DFT-r2SCAN run on Ti3Fe2Rh (space group P4/mmm) finished: maximum ρλ over the transport axes = 13.5 ×10⁻¹⁶ Ω m², transport spin polarization = 55 %